Calculated properties

r2SCAN gives VLiNa2S4 in Pmn21, #31 an atomic volume of 22.6 Å^3/atom. r2SCAN predicts that Ag2La in P6/mmm, #191 has an atomic volume of 24.8 Å^3/atom. r2SCAN+rVV10 predicts that PtSO4 (platinum(II) sulfate) in Ibam, #72 has an atomic volume of 12.3 Å^3/atom. r2SCAN gives Pt12Mn3Mo in P4/mmm, #123 an atomic volume of 15.1 Å^3/atom. r2SCAN predicts that ordered Mg0.125Zn0.875 in Fm-3m, #225 has an atomic volume of 15.1 Å^3/atom. r2SCAN gives Ga2InMg4 in R-3m, #166 an atomic volume of 21.4 Å^3/atom. r2SCAN predicts that Pt4Fe3W2 in C2/m, #12 has an atomic volume of 14.2 Å^3/atom. r2SCAN gives NiGeSe in Pca21, #29 an atomic volume of 16.2 Å^3/atom. r2SCAN+rVV10 predicts that Bi2Sr3F in Pnma, #62 has an atomic volume of 32.5 Å^3/atom. r2SCAN gives AgTi5 in Cmmm, #65 an atomic volume of 17.4 Å^3/atom. r2SCAN predicts that GaAg2La3 in P-3m1, #164 has an atomic volume of 27.6 Å^3/atom. r2SCAN gives ordered Mg0.5Cd0.5GeO3 in C2/c, #15 an atomic volume of 12.0 Å^3/atom. r2SCAN gives La8Ru2In in C2/m an atomic volume of 31.8 Å^3/atom. r2SCAN predicts that Mg16PtAl12 in Cm has an atomic volume of 19.3 Å^3/atom. r2SCAN+rVV10 gives Mo2VTe4Se2 in P3m1, #156 an atomic volume of 24.7 Å^3/atom. r2SCAN gives Cu5Ni5Sr2 in Pmmm, #47 an atomic volume of 14.7 Å^3/atom.